Simulation summary

compound & space group & case & functional & remark & result \\
\hline
indium gallium zinc oxide (ZnInGaO₄) & No. 160 & vanadium-for-Zn substitution, ordered model, q = +3 & DFT (PBEsol) & its small supercell probably lowers the symmetry & d(V–O) for the 3 closest O atoms 1.75 Å; longitudinal force constant Φ_L(V–O) for the 3 O atoms nearest to V 20.7 eV/Å²; distance between V and its 4th closest O neighbour 1.77 Å; V–O stretching force constant for the 4th nearest O atom 16.1 eV/Å²; distance between V and its 5th closest O neighbour 2.39 Å; V–O stretching force constant for the 5th nearest O atom -2.3 eV/Å² \\
bixbyite In2O3 & Ia-3 & V on In's site, C2-symmetric In site, charge +2 & DFT (PBEsol) & - & d(V–O) for the 2 closest O atoms 1.80 Å; longitudinal force constant Φ_L(V–O) for the 2 O atoms nearest to V 10.8 eV/Å²; vanadium–oxygen separation for the 3rd to 4th closest neighbouring oxygen atoms 1.83 Å; spring constant for stretching between vanadium and the 3rd to 4th closest oxygen atoms 8.6 eV/Å²; distance from V to each of its 5th through 6th closest O neighbors 2.24 Å; bond-stretching force constant k between V and its 5th through 6th closest O atoms -1.4 eV/Å² \\